Computed values

At the a dielectric-dependent hybrid + spin-orbit coupling level, the interface of KTaO₃ with KNb₀.₇₅Sb₀.₂₅O₃ on a (001) SrTiO₃ substrate (remark: this method failed a lab check: barrier for electrons) shows an electron barrier from the first layer into the second of -0.594 eV.
At the HSE06 + spin-orbit coupling level, In0.0625Ga0.9375As/Si0.03125Ge0.96875 on GaAs(110) (remark: this method failed a lab check: barrier for electrons) shows an electron barrier from the first layer into the second of 0.0423 eV.
According to HSE06 + spin-orbit coupling, the interface of Zn₀.₈₁₂₅Mg₀.₁₈₇₅Se₀.₄₃₇₅Te₀.₅₆₂₅ with CdS₀.₄₃₇₅Se₀.₅₆₂₅ on a (001) InP substrate has an electron barrier from the first layer into the second of -1.03 eV, a hole barrier from the first layer into the second of 0.657 eV, a calculated first layer's gap of 1.97 eV and a calculated second layer's gap of 1.60 eV.
At the HSE06 + spin-orbit coupling level, the interface of GaSb with Al₀.₉₃₇₅Ga₀.₀₆₂₅As₀.₁₂₅Sb₀.₈₇₅ on a (001) GaSb substrate shows an electron barrier from the first layer into the second of 0.401 eV, a hole barrier from the first layer into the second of 0.487 eV, a calculated first layer's gap of 0.589 eV and a calculated second layer's gap of 1.48 eV.
At the HSE06 + spin-orbit coupling level, the interface of Ge₀.₉₃₇₅Sn₀.₀₆₂₅ with GaAs₀.₈₇₅Sb₀.₁₂₅ on a (110) GaAs substrate (remark: this method failed a lab check: barrier for electrons) shows an electron barrier from the first layer into the second of 0.0857 eV.
According to HSE06 + spin-orbit coupling, the interface of Si₀.₄₆₈₇₅Ge₀.₅₃₁₂₅ with Si₀.₁₅₆₂₅Ge₀.₈₄₃₇₅ on a (110) Si substrate has an electron barrier from the first layer into the second of 0.0240 eV, a hole barrier from the first layer into the second of -0.325 eV, a calculated first layer's gap of 0.663 eV and a calculated second layer's gap of 0.362 eV.
At the HSE06 + spin-orbit coupling level, the interface of In₀.₈₇₅Al₀.₁₂₅As with Al₀.₆₂₅Ga₀.₃₇₅Sb on a (001) AlSb substrate shows an electron barrier from the first layer into the second of 1.24 eV, a hole barrier from the first layer into the second of -0.303 eV, a calculated first layer's gap of 0.349 eV and a calculated second layer's gap of 1.29 eV.
According to HSE06 + spin-orbit coupling, the interface of AlN with Al₀.₅Ga₀.₅N on a (10−10) AlN substrate has an electron barrier from the first layer into the second of -0.707 eV, a calculated first layer's gap of 5.64 eV and a calculated second layer's gap of 4.47 eV.
According to HSE06 + spin-orbit coupling, AlAs0.625Sb0.375/GaAs0.4375Sb0.5625 on GaAs0.4375Sb0.5625(001) has an electron barrier from the first layer into the second of -0.277 eV, a hole barrier from the first layer into the second of -0.541 eV, a calculated first layer's gap of 1.49 eV and a calculated second layer's gap of 0.675 eV.
At the HSE06 + spin-orbit coupling level, the interface of Si₀.₂₈₁₂₅Ge₀.₇₁₈₇₅ with Si₀.₉₀₆₂₅Ge₀.₀₉₃₇₅ on a (001) Si₀.₂₅Ge₀.₇₅ substrate shows an electron barrier from the first layer into the second of -0.594 eV, a hole barrier from the first layer into the second of 0.325 eV, a calculated first layer's gap of 0.917 eV and a calculated second layer's gap of 0.648 eV.
At the HSE06 + spin-orbit coupling level, the interface of GaAs₀.₆₈₇₅Sb₀.₃₁₂₅ with Al₀.₅₆₂₅Ga₀.₄₃₇₅As₀.₆₈₇₅Sb₀.₃₁₂₅ on a (001) GaAs substrate shows an electron barrier from the first layer into the second of 0.186 eV, a hole barrier from the first layer into the second of 0.256 eV, a calculated first layer's gap of 0.909 eV and a calculated second layer's gap of 1.35 eV.
According to HSE06 + spin-orbit coupling, In0.375Ga0.625Sb/In0.875Ga0.125As0.625Sb0.375 on InAs(001) (remark: a layer has next to no gap) has an electron barrier from the first layer into the second of -0.646 eV, a hole barrier from the first layer into the second of 0.329 eV, a calculated first layer's gap of 0.345 eV and a calculated second layer's gap of 0.0276 eV.
At the HSE06 + spin-orbit coupling level, the interface of AlN with GaN on a (0001) Al₀.₃₅Ga₀.₆₅N substrate shows an electron barrier from the first layer into the second of -1.37 eV, a calculated first layer's gap of 5.27 eV and a calculated second layer's gap of 3.27 eV. In experiments on the interface of AlN with GaN, the conduction band offset is 1.8 eV (in size, approximate value).
At the HSE06 + spin-orbit coupling level, the interface of GaAs with In₀.₃₇₅Ga₀.₆₂₅P on a (001) GaAs substrate shows an electron barrier from the first layer into the second of 0.225 eV, a hole barrier from the first layer into the second of 0.422 eV, a calculated first layer's gap of 1.30 eV and a calculated second layer's gap of 1.95 eV.
At the a dielectric-dependent hybrid + spin-orbit coupling level, the interface of β-In₀.₅Ga₁.₅O₃ with β-In₀.₂₅Ga₁.₇₅O₃ on a (001) β-Al₀.₂₅In₀.₂₅Ga₁.₅O₃ substrate shows an electron barrier from the first layer into the second of 0.149 eV, a calculated first layer's gap of 4.58 eV and a calculated second layer's gap of 4.78 eV.
According to HSE06 + spin-orbit coupling, the interface of AlP₀.₃₁₂₅Sb₀.₆₈₇₅ with In₀.₆₂₅Al₀.₃₇₅As on a (001) In₀.₆₂₅Al₀.₃₇₅As substrate has an electron barrier from the first layer into the second of -0.529 eV, a hole barrier from the first layer into the second of 0.301 eV, a calculated first layer's gap of 1.36 eV and a calculated second layer's gap of 1.13 eV.